compound & symmetry & case & functional & remark & result \\
\hline
HfZnPN & R-3m & holes & r2SCAN + spin-orbit coupling & The undoped crystal's own electrons and holes change the coefficient by 10 μV/K or more up to 10¹⁹ per cm³ at 600 K and up to 10²⁰ at 900 K, and the second set's often at heavier doping and lower temperature too. Those values hang on the gap, and on giving electrons and holes the same relaxation time. r2SCAN usually makes a gap too narrow. HSE06 gives these bands a gap of 0.78 eV & S (900 K, doping 1e+18 cm⁻³) 82 μV K⁻¹; S (900 K, doping 1e+19 cm⁻³) 152 μV K⁻¹; S (900 K, doping 1e+20 cm⁻³) 206 μV K⁻¹; S (900 K, doping 1e+21 cm⁻³) 58 μV K⁻¹ \\
HfZr2Pt4Sb4 & I-42m & electrons & r2SCAN + spin-orbit coupling & The undoped crystal's own electrons and holes change the coefficient by 10 μV/K or more up to 10¹⁸ per cm³ at 900 K, and the second set's often at heavier doping and lower temperature too. Those values hang on the gap, and on giving electrons and holes the same relaxation time. HSE06 gives these bands a gap of 1.15 eV & largest ratio of power factor to scattering time at 300 K with a thermopower of at least 100 μV/K in magnitude 2.6 ×10¹⁰ W/(m K² s); largest ratio of power factor to scattering time at 600 K with a thermopower of at least 100 μV/K in magnitude 27 ×10¹⁰ W/(m K² s) \\
GdO2 & C2/m & - & r2SCAN & - & root-mean-square displacement of Gd along one axis at 298 K 0.065 Å; root-mean-square displacement of O along one axis at 298 K 0.080 Å \\
SrScSi4N7 & P63mc & - & r2SCAN & signs depend on the cell's orientation & purely electronic Pockels coefficient r33 0.69 pm/V; purely electronic Pockels coefficient r13 -0.38 pm/V; purely electronic Pockels coefficient r51 -0.38 pm/V \\
Bi4Ti3O12 & Cc & electrons & r2SCAN + spin-orbit coupling & - & S (900 K, doping 1e+18 cm⁻³) -631 μV K⁻¹; S (900 K, doping 1e+19 cm⁻³) -433 μV K⁻¹; S (900 K, doping 1e+20 cm⁻³) -242 μV K⁻¹; S (900 K, doping 1e+21 cm⁻³) -98 μV K⁻¹ \\
CoAl2Cr3S8 & R3m & - & r2SCAN & - & Co c-axis RMS displacement at 298 K 0.079 Å; root-mean-square displacement of cobalt perpendicular to the c axis at 298 K 0.090 Å; Al c-axis RMS displacement at 298 K 0.079 Å; root-mean-square displacement of aluminum perpendicular to the c axis at 298 K 0.082 Å; Cr c-axis RMS displacement at 298 K 0.075 Å; root-mean-square displacement of chromium perpendicular to the c axis at 298 K 0.073 Å \\
NbGe$_{2}$ & #181 & - & r2SCAN & - & slope of ω(P) for the highest-energy phonon 2.8 cm-1/GPa; mode gamma of the highest-energy phonon 1.65; min. Grüneisen γ (modes ≥ 50 cm-1) 0.7; bulk modulus 153 GPa \\
CdZnTe2 & I-42d & - & r2SCAN + spin-orbit coupling & - & intrinsic Seebeck coefficient at 900 K with DOS scattering -683 μV K⁻¹ \\
Ba$_{2}$Mg$_{2}$As$_{2}$O & #12 & holes & r2SCAN + spin-orbit coupling & - & (PF/τ)_max (300 K) 15 ×10¹⁰ W/(m K² s); (PF/τ)_max (600 K) 28 ×10¹⁰ W/(m K² s); (PF/τ)_max (900 K) 40 ×10¹⁰ W/(m K² s) \\
Sr2TiMoO6 & C2/m & - & r2SCAN+U & - & net magnetic moment μ 0.00 μ_B/atom \\
BiSe$_{2}$ & #12 & - & r2SCAN+rVV10 & - & energy above the hull (EAH) 41 meV atom⁻¹; cohesive energy 2.97 eV/atom; mass per unit volume 7.27 g cm⁻³; formation energy per atom including spin-orbit coupling -0.246 eV/atom \\
Sr$_{3}$SiO$_{5}$ & #130 & holes & r2SCAN + spin-orbit coupling & - & S (300 K, doping 1e+18 cm⁻³) 784 μV K⁻¹; S (300 K, doping 1e+19 cm⁻³) 586 μV K⁻¹; S (300 K, doping 1e+20 cm⁻³) 388 μV K⁻¹; S (300 K, doping 1e+21 cm⁻³) 195 μV K⁻¹ \\
Rb2LiVCl6 & C2/m & - & r2SCAN+U & - & vib. free energy (50 K) 27 meV atom⁻¹; vib. free energy (100 K) 21 meV atom⁻¹; vib. free energy (200 K) -3 meV atom⁻¹; vib. free energy (298 K) -39 meV atom⁻¹; vib. free energy (600 K) -190 meV atom⁻¹; vib. free energy (1000 K) -449 meV atom⁻¹ \\
Cu2CdSiSe3S & Cm & at 300 K & r2SCAN & - & κ$_{lat}$ 3.2 W m-1 K-1; lattice thermal conductivity κ$_{pure}$ of isotopically pure material 3.2 W m-1 K-1; phonon thermal conductivity κ$_{ph}$ in grains of size 100 nm 1.5 W m-1 K-1; lattice contribution to the thermal diffusivity 1.8 mm²/s; ρc_v 1.78 MJ/(m³ K); heat-capacity-weighted anharmonic phonon linewidth as a percentage of frequency 3.4 \\
ZnGa$_{2}$TeSe$_{3}$ & #1 & - & r2SCAN & signs depend on the cell's orientation & SHG tensor component d$_{33}$ -3.72 pm/V; SHG tensor component d$_{31}$ 1.51 pm/V; SHG tensor component d$_{16}$ 1.31 pm/V; SHG tensor component d$_{22}$ 0.99 pm/V \\
LaPdSbO$_{6}$ & #149 & - & r2SCAN & - & averaged La self-IFC 143 N/m; averaged Pd self-IFC 630 N/m; averaged Sb self-IFC 564 N/m; averaged O self-IFC 218 N/m \\